Calculated properties

Crystal; Space group; Case; Functional; Remark; Result
InGaAl₂O₆; R3; Cd_{Al} (site 2 of 2), 1 in 8; GGA-PBE; -; "cell spin magnetic moment 1 μ_B; largest atomic spin magnetic moment 0.093 μ_B"
InGaAl₂N₄; P-42m; Zn_{Al}, 25% Zn; DFT-LDA; doubtful: the moment doesn't fit the electron count, so bands are partly filled on this k-mesh; "cell spin magnetic moment 0.761 μ_B; largest atomic spin magnetic moment 0.180 μ_B"
rutile (titania); -; Ta_{Ti}, under -1% of biaxial strain in the (001) plane, 25% Ta; GGA-PBEsol; doubtful: the moment doesn't fit the electron count, so bands are partly filled on this k-mesh; "cell spin magnetic moment 0.887 μ_B; largest atomic spin magnetic moment 0.222 μ_B"
CdInAlO₄; R3m; Pb_{Al}, 1 in 4; r²SCAN; doubtful; "cell spin magnetic moment 0.125 μ_B; largest atomic spin magnetic moment 0.024 μ_B"
Li2MnN2; P-3m1; C substituting for N, 6.25% C; r²SCAN; -; "cell spin magnetic moment 23 μ_B; largest atomic spin magnetic moment 2.671 μ_B"
M-yttrium orthoniobate; -; N_{O} (4-fold site), 12.5% N; GGA-PBE; -; cell spin magnetic moment 1 μ_B
BaZrO₃ (BZO); Cmmm; In_{Zr}, under +0.8% of biaxial strain in the (110) plane, 25% In; GGA-PBE; doubtful; "cell spin magnetic moment 0.431 μ_B; largest atomic spin magnetic moment 0.034 μ_B"
Sc₂InAlO₆; R3; V_{Sc}× (site 1 of 2), 40-atom cell; GGA-PBEsol; -; "cell spin magnetic moment 3 μ_B; largest atomic spin magnetic moment 0.430 μ_B"
8H-zinc(II) sulfide; P6₃mc; Sb_{S} (site 4 of 4), 4.17% Sb; DFT-LDA; doubtful: the moment doesn't fit the electron count, so bands are partly filled on this k-mesh; "cell spin magnetic moment 0.750 μ_B; largest atomic spin magnetic moment 0.310 μ_B"
fluorite-type strontium difluoride; -; Se_{F}, 1 in 16; r²SCAN; -; "cell spin magnetic moment 1 μ_B; largest atomic spin magnetic moment 0.496 μ_B"
SrTiO3; P4/mmm; V substituting for Ti, under +1.5% of biaxial strain in the (001) plane, 25% V; AM05; doubtful: the moment doesn't fit the electron count, so bands are partly filled on this k-mesh; "cell spin magnetic moment 0.788 μ_B; largest atomic spin magnetic moment 0.550 μ_B"
Si₃Ge₃N₈; Pm; V_{Ge}× (site 2 of 3), 28-atom cell; GGA-PBE; -; "cell spin magnetic moment 4.002 μ_B; largest atomic spin magnetic moment 0.605 μ_B"
In3AlO6; R3; Cd substituting for In (site 3 of 3), 1 in 12; optB88-vdW; -; "cell spin magnetic moment 1 μ_B; largest atomic spin magnetic moment 0.114 μ_B"
WMoSe₄; Pmmn; Bi_{Se} (next to 2 Mo and 1 W), 6.25% Bi; r²SCAN+D3(BJ); -; "cell spin magnetic moment 1 μ_B; largest atomic spin magnetic moment 0.133 μ_B"
CdSeO₃ (cadmium selenite); Pnma; N_{O} (1-fold site), 8.33% N; GGA-PBEsol; -; "cell spin magnetic moment 1 μ_B; largest atomic spin magnetic moment 0.445 μ_B"
MgCdSe₂; P3m1; P_{Se} (next to 1 Cd and 3 Mg), 5.56% P; GGA-PBEsol; doubtful; "cell spin magnetic moment 0.487 μ_B; largest atomic spin magnetic moment 0.210 μ_B"
Cs₄TiGeCl₁₂; R-3m; V_{Cl}× (next to 1 Ti), 36-atom cell; GGA-PBE; doubtful: the moment doesn't fit the electron count, so bands are partly filled on this k-mesh; "cell spin magnetic moment 0.547 μ_B; largest atomic spin magnetic moment 0.435 μ_B"
Al₄As₃Sb; P3m1; V_{As}× (site 3 of 3), 32-atom cell; GGA-PBEsol; doubtful; "cell spin magnetic moment 0.323 μ_B; largest atomic spin magnetic moment 0.018 μ_B"
layered Li2MnO3; C2/m; P substituting for O (site 2 of 2), 1 in 18; PBEsol+U; -; "cell spin magnetic moment 1 μ_B; largest atomic spin magnetic moment 2.984 μ_B"
PbSiC2; P-4m2; In substituting for Pb, 1 in 8; GGA-PBEsol; doubtful; "cell spin magnetic moment 0.150 μ_B; largest atomic spin magnetic moment 0.005 μ_B"
CuAlCr₄S₈; F-43m; Cᵢ×, 28-atom cell; vdW-DF; -; "cell spin magnetic moment 22 μ_B; largest atomic spin magnetic moment 2.877 μ_B"
Hf₂TiS₆; P-3m1; In_{Hf}, 12.5% In; DFT-LDA; doubtful; "cell spin magnetic moment 0.031 μ_B; largest atomic spin magnetic moment 0.002 μ_B"
Ga2TeSe; P-3m1; neutral Ga vacancy (next to 1 Ga and 3 Te), 32-atom cell; PBE+D3(BJ); doubtful: the moment doesn't fit the electron count, so bands are partly filled on this k-mesh; "cell spin magnetic moment 0.556 μ_B; largest atomic spin magnetic moment 0.087 μ_B"
Zr₃VN₄; P4/mmm; Mo_{V}, 1 in 4; GGA-PBE; doubtful; cell spin magnetic moment 1.938 μ_B
LiBSiO₄; I-4; V_{Si}×, 35-atom cell; GGA-PBEsol; -; "cell spin magnetic moment 4 μ_B; largest atomic spin magnetic moment 0.656 μ_B"
Li₄ZrO₄ (lithium orthozirconate); Cmcm; N_{O} (site 1 of 2), 6.25% N; GGA-PBEsol; -; "cell spin magnetic moment 0.999 μ_B; largest atomic spin magnetic moment 0.520 μ_B"
Na2ZnS2; Ibam; neutral Zn vacancy, 30-atom cell; r²SCAN; doubtful: the moment doesn't fit the electron count, so bands are partly filled on this k-mesh; "cell spin magnetic moment 1.875 μ_B; largest atomic spin magnetic moment 0.215 μ_B"
Mg₂CdZnO₄; P1; V_{Zn}× (site 1 of 2), 32-atom cell; DFT-LDA; -; "cell spin magnetic moment 2 μ_B; largest atomic spin magnetic moment 0.512 μ_B"
NaSnP; Cmc2₁; Si_{P}, under +1% of biaxial strain in the (10-10) plane (on the ordered crystal's own axes), 1 in 8; SCAN; doubtful; "cell spin magnetic moment 0.259 μ_B; largest atomic spin magnetic moment 0.026 μ_B"
MgZnSn4O10; Amm2; N substituting for O (next to 3 Sn and 1 Zn), 10% N; r²SCAN; -; cell spin magnetic moment 0.999 μ_B
InTe (indium(II) telluride); P6₃/mmc; V_{In}×, 32-atom cell; DFT-LDA; doubtful; "cell spin magnetic moment 0.477 μ_B; largest atomic spin magnetic moment 0.051 μ_B"
nevskite (BiSe); P-3m1; neutral Se-on-Bi antisite (site 3 of 3), 36-atom cell; DFT-LDA; doubtful; "cell spin magnetic moment 0.016 μ_B; largest atomic spin magnetic moment 0.001 μ_B"